* gas-phase reaction GaH2(OiPr) → GaH(OiPr) + H: a collision-limit estimate on ωB97M-V//PBE0-D3(BJ) (remark: not checked against measurements) upper bound on log10(k∞/s⁻¹) at 200 °C -20.1, upper bound on log10(k∞/s⁻¹) at 300 °C -13.7, upper bound on log10(k∞/s⁻¹) at 400 °C -9.2
* a-HfO2 (6.7 OH/nm²), Cl atom (bonded to Si, and to Hf of the surface) of intact adsorbed SiMe3Cl, coverage 0.84 × 10¹⁴ cm⁻²: r²SCAN on r²SCAN+rVV10 geometries (remark: one small patch, and a learned potential made the glass) ground-state Bader charge of Cl -0.78 e, q_Bader(Cl) with the core hole (hole charge included) -0.02 e, gain in QTAIM electron population of the adsorbate due to the core hole (exaggerates the charge transfer) 0.09